Calculated properties

With binary-encounter-Bethe (BEB) theory on Hartree-Fock orbitals with an ωB97M-V threshold, we obtain for gaseous GaMe3(PH3) (name: trimethyl(phosphine)gallium) (remark: this method missed its lab check) a maximum total electron-impact ionization cross section of 17.3 Å².
With binary-encounter-Bethe (BEB) theory on G0W0 levels//ωB97X-D3(BJ), we obtain for gaseous SeCl4 (name: selenium tetrachloride) (remark: this method missed its lab check) a maximum total electron-impact ionization cross section of 17.9 Å².
With binary-encounter-Bethe (BEB) theory on Hartree-Fock orbitals with an ωB97M-V threshold, we obtain for gaseous PbH4 (name: lead tetrahydride) (remark: this method missed its lab check; too low, as an outer core shell is left out) a maximum total electron-impact ionization cross section of 6.53 Å².
Calculations on gaseous CdO (name: cadmium monoxide) with binary-encounter-Bethe (BEB) theory on G0W0 levels//ωB97X-D3(BJ) (remark: this method missed its lab check; spin-contaminated) yield a maximum total electron-impact ionization cross section of 6.54 Å².
Calculations on gaseous iPr-fmd (name: the neutral radical of the N,N'-diisopropylformamidinato ligand) with binary-encounter-Bethe (BEB) theory on G0W0 levels//ωB97X-D3(BJ) (remark: this method missed its lab check) yield a maximum total electron-impact ionization cross section of 23.8 Å².
With binary-encounter-Bethe (BEB) theory on Hartree-Fock orbitals with an ωB97M-V threshold, we obtain for gaseous GaBr3(NCMe) (name: (acetonitrile)tribromogallium) (remark: this method missed its lab check) a maximum total electron-impact ionization cross section of 20.3 Å².
Calculations on gaseous SnMe2(iPr) (name: isopropyldimethyltin) with binary-encounter-Bethe (BEB) theory on G0W0 levels//ωB97X-D3(BJ) (remark: this method missed its lab check) yield a maximum total electron-impact ionization cross section of 20.5 Å².
With binary-encounter-Bethe (BEB) theory on G0W0 levels//ωB97X-D3(BJ), we obtain for gaseous SiCl2(NMe3) (name: dichloro(trimethylamine)silicon) (remark: this method missed its lab check) a maximum total electron-impact ionization cross section of 22.1 Å².
With binary-encounter-Bethe (BEB) theory on G0W0 levels//ωB97X-D3(BJ), we obtain for gaseous InCl2(NHtBu) (name: (tert-butylamido)dichloroindium) (remark: this method missed its lab check) a maximum total electron-impact ionization cross section of 24.6 Å².
With binary-encounter-Bethe (BEB) theory on Hartree-Fock orbitals with an ωB97M-V threshold, we obtain for gaseous Bi(OH) (name: hydroxobismuth) (remark: this method missed its lab check) a maximum total electron-impact ionization cross section of 6.61 Å².
With binary-encounter-Bethe (BEB) theory on G0W0 levels//ωB97X-D3(BJ), we obtain for gaseous SiCl3(NH3) (name: amminetrichlorosilicon) (remark: this method missed its lab check) a maximum total electron-impact ionization cross section of 17.3 Å².
With binary-encounter-Bethe (BEB) theory on Hartree-Fock orbitals with an ωB97M-V threshold, we obtain for gaseous As2H4 (name: diarsane) (remark: this method missed its lab check) a maximum total electron-impact ionization cross section of 9.79 Å².
Calculations on gaseous MoCpF2 (name: (cyclopentadienyl)difluoromolybdenum) with binary-encounter-Bethe (BEB) theory on G0W0 levels//ωB97X-D3(BJ) (remark: not checked against measurements; a ground state's spin is unsure) yield a maximum total electron-impact ionization cross section of 18.8 Å² and an electron energy E_max at peak ionization cross section of 83 eV.
With binary-encounter-Bethe (BEB) theory on G0W0 levels//ωB97X-D3(BJ), we obtain for gaseous AlH(OMe) (name: hydrido(methoxo)aluminium) (remark: this method missed its lab check) a maximum total electron-impact ionization cross section of 8.58 Å².
Calculations on gaseous TiCl3(dmae) (name: trichloro(2-dimethylaminoethoxo)titanium) with binary-encounter-Bethe (BEB) theory on G0W0 levels//ωB97X-D3(BJ) (remark: not checked against measurements) yield a maximum total electron-impact ionization cross section of 29.0 Å² and an electron energy E_max at peak ionization cross section of 74 eV.
Calculations on gaseous CoCl(OH) (name: chloro(hydroxo)cobalt) with binary-encounter-Bethe (BEB) theory on G0W0 levels//ωB97X-D3(BJ) (remark: not checked against measurements) yield a maximum total electron-impact ionization cross section of 8.59 Å² and an electron energy E_max at peak ionization cross section of 91 eV.
With binary-encounter-Bethe (BEB) theory on Hartree-Fock orbitals with an ωB97M-V threshold, we obtain for gaseous B(OH2) (name: aquaboron) (remark: this method missed its lab check) a maximum total electron-impact ionization cross section of 5.39 Å².
Calculations on gaseous SiCl2(NCMe) (name: (acetonitrile)dichlorosilicon) with binary-encounter-Bethe (BEB) theory on Hartree-Fock orbitals with an ωB97M-V threshold (remark: this method missed its lab check) yield a maximum total electron-impact ionization cross section of 15.8 Å².
With binary-encounter-Bethe (BEB) theory on G0W0 levels//ωB97X-D3(BJ), we obtain for gaseous SeO2Br (name: bromodioxoselenium) (remark: this method missed its lab check) a maximum total electron-impact ionization cross section of 10.3 Å².
With binary-encounter-Bethe (BEB) theory on G0W0 levels//ωB97X-D3(BJ), we obtain for gaseous MgMe (name: methylmagnesium) (remark: this method missed its lab check) a maximum total electron-impact ionization cross section of 7.41 Å².
Calculations on gaseous Fe(CO)4(NMe3) (name: tetracarbonyl(trimethylamine)iron) with binary-encounter-Bethe (BEB) theory on Hartree-Fock orbitals with an ωB97M-V threshold (remark: not checked against measurements; its ionization threshold is unsure) yield a maximum total electron-impact ionization cross section of 23.3 Å² and an electron energy E_max at peak ionization cross section of 94 eV.
Calculations on gaseous InH2F (name: fluorodihydridoindium) with binary-encounter-Bethe (BEB) theory on Hartree-Fock orbitals with an ωB97M-V threshold (remark: this method missed its lab check) yield a maximum total electron-impact ionization cross section of 5.48 Å².
With binary-encounter-Bethe (BEB) theory on G0W0 levels//ωB97X-D3(BJ), we obtain for gaseous SiMe(OSiH3) (name: methyl(siloxo)silicon) (remark: this method missed its lab check) a maximum total electron-impact ionization cross section of 12.5 Å².
With binary-encounter-Bethe (BEB) theory on G0W0 levels//ωB97X-D3(BJ), we obtain for gaseous SiCl3(O2CH) (name: trichloro(formato)silane) (remark: this method missed its lab check) a maximum total electron-impact ionization cross section of 16.8 Å².